Computed values

Within r2SCAN+rVV10, the reaction GaCl3(g) + H* → GaCl2* + HCl(g) (exchange with a surface group; the two bonds swap partners) at a surface Si atom on H-covered Si(110) (1.25 nm² cell) is found to have a zero-point energy correction to the adsorption energy before reaction of 0.01 eV.